transition-state theory on ωB97M-V//r2SCAN+rVV10 predicts that the reaction C8H11O2Si* + H2O → C8H12O3Si + H* at a full inhibitor layer of trimethoxy(phenyl)silane (bound by SiPh(OMe)3 + H* → SiC8H11O2* + CH4O; 2.5 per nm²) on a-HfO2 with a surface OH coverage of 6.7 per nm² (in-plane cell area 1.19 nm², pressure of the gas 10 Pa) (remark: r2SCAN+rVV10 missed its lab check on layers' densities and losses; a higher saddle may lie on the way; one patch of a glass that a learned potential made; the loss may only thin the layer; with estimated vibrations) has a log10(r_net / s⁻¹) per site at 150 °C, competing reactions neglected of -9.5, a log10(r_net / s⁻¹) per site at 250 °C, competing reactions neglected of -7.1, a log10(r_net / s⁻¹) per site at 350 °C, competing reactions neglected of -5.4 and a log10(r_net / s⁻¹) per site at 450 °C, competing reactions neglected of -4.1.

transition-state theory on r2SCAN+rVV10 predicts that bis(cyclopentadienyl)dimethylhafnium adsorbed on a full inhibitor layer of bis(dimethylamino)dimethylsilane (bound by SiMe2(NMe2)2 → SiC6H17N2* + ½ H2; 1.9 per nm²) on bare Ru(0001) (1.57 nm² cell) (remark: not checked against measurements; with estimated vibrations) has an activation energy for molecular desorption from the Arrhenius equation at 250 °C of 0.57 eV, a log10 of the pre-exponential factor for molecular desorption in s⁻¹ at 250 °C of 17.8, a log10 of the rate coefficient for molecular desorption in s⁻¹ at 150 °C of 11.0 and a log10 of the rate coefficient for molecular desorption in s⁻¹ at 250 °C of 12.3.

transition-state theory on optB88-vdW//r2SCAN+rVV10 (no better than guessing on published processes) gives the initial uptake of bis(ethylbenzene)molybdenum with no inhibitor on bare Co(0001) versus amorphous SiO2 with 4.1 OH per nm² (precursor at 10 Pa) (remark: r2SCAN+rVV10 missed its lab check on sticking probabilities; first steps on ideal surfaces, not a film's selectivity; one patch of a glass that a learned potential made; the limits are for a further step that takes 1 s or no time; the slab has a lower form; this approach missed its lab check on selectivity; uptake on Co(0001) may be too high; uptake on SiO2 is rough) a lower limit of log10 of the uptake-rate ratio Co(0001)/SiO2 at 150 °C of 0.0, a lower limit of log10 of the uptake-rate ratio Co(0001)/SiO2 at 250 °C of 2.0, a lower limit of log10 of the uptake-rate ratio Co(0001)/SiO2 at 350 °C of 2.6, an upper limit of the common logarithm of the uptake rate on Co(0001) divided by that on SiO2, 150 °C of 3.2, an upper limit of the common logarithm of the uptake rate on Co(0001) divided by that on SiO2, 250 °C of 6.3 and an upper limit of the common logarithm of the uptake rate on Co(0001) divided by that on SiO2, 350 °C of 8.4.

r2SCAN+rVV10 predicts that the reaction [C7H5O2]* + Ru(tmm)(CO)3 → [C7H5O2]Ru(tmm)(CO)2* + CO (Ru(tmm)(CO)3 = tricarbonyl(trimethylenemethane)ruthenium) at a full inhibitor layer of benzoic acid (bound by PhCOOH + OH* → C7H5O2* + H2O; 3.4 per nm²), less one molecule per cell, on amorphous SiO2 with 4.1 OH per nm² (1.45 nm² cell) (remark: not checked against measurements; an unconfirmed saddle; one patch of a glass that a learned potential made; the slab has a lower form) has an energy of the transition state with respect to the separated reactants of 0.99 eV and a surface reaction barrier starting from the adsorbed state of 1.81 eV.

r2SCAN+rVV10 gives an inhibitor layer of pinacolborane (bound by HBpin → HBpin*) on bare TiN(100) slab (surface cell area 1.78 nm², 0.6 molecules nm⁻²) (remark: its electronic state is in doubt) a work function of 2.59 eV.

optB88-vdW//r2SCAN+rVV10 predicts that tricarbonyl(trimethylenemethane)ruthenium adsorbed on a full inhibitor layer of (dimethylamino)trimethylsilane (bound by SiMe3(NMe2) → SiC5H14N* + ½ H2; 2.0 per nm²) on clean Cu(100) surface (1.01 nm² periodic slab model) (remark: not checked against measurements) has a molecular adsorption energy (negative if bound) of -0.74 eV.

transition-state theory on optB88-vdW//r2SCAN+rVV10 predicts that the reaction [C4H9S]* + HfI4 → I* + [C4H9S]HfI3 at a full inhibitor layer of butanethiol (bound by BuSH → C4H9S* + ½ H2; 6.1 per nm²), less one molecule per cell, on clean W(110) surface (in-plane cell area 1.48 nm², pressure of the gas 10 Pa) (remark: not checked against measurements; from a constrained structure, not a true saddle; the reference layer relaxed to a lower form; the top may be a constrained point on the way into the layer; with estimated vibrations) has a base-10 logarithm of the unimolecular rate constant from the adsorbed state in s⁻¹ at 250 °C of -11.7.

transition-state theory on rev-vdW-DF2//r2SCAN+rVV10 gives the reaction O-H* + Si(nPr)(OMe)3 → O-Si(nPr)(OMe)2* + MeOH (Si(nPr)(OMe)3 = trimethoxy(propyl)silane) on β-Si3N4(0001) with 6.0 OH and 6.0 NH per nm² (1.50 nm² cell, gas at 10 Pa) (remark: this method missed its lab check on sticking probabilities; a lower path may exist; the slab has a lower form) a log10(r_net / s⁻¹) per site at 150 °C, competing reactions neglected of -6.7, a log10(r_net / s⁻¹) per site at 250 °C, competing reactions neglected of -6.2, a log10(r_net / s⁻¹) per site at 350 °C, competing reactions neglected of -5.8 and a log10(r_net / s⁻¹) per site at 450 °C, competing reactions neglected of -5.5.